First-principles data

## trigonal AlGeTe3 (space group P-31m)
DFT-HSE06 results
calculated lowest direct bandgap: 1.81 eV
calculated band-gap energy (incl. SOC): 1.44 eV

## tetragonal dicopper sulfide (space group P4_32_12)
Boltzmann equation in r2SCAN results
proportion of the phonon thermal conductivity due to interband tunnelling at 300 K in r2SCAN: 20.67 %
ratio of maximum to minimum directional lattice thermal conductivity at 300 K from the Boltzmann transport equation with the r2SCAN functional: 1.34
minimum over directions of the lattice thermal conductivity κ_l at 300 K from r2SCAN Boltzmann transport: 0.89 W m⁻¹ K⁻¹
r2SCAN average phonon linewidth-to-frequency ratio at 300 K: 6.3 %
direction-averaged lattice contribution to the thermal conductivity at 300 K from Boltzmann transport theory at the r2SCAN level: 1.09 W m⁻¹ K⁻¹
experimental value: Cu2S (phase not stated): thermal conductivity 0.00418 W/(cm K) (293.2 K, electrical conductivity 370 S/cm)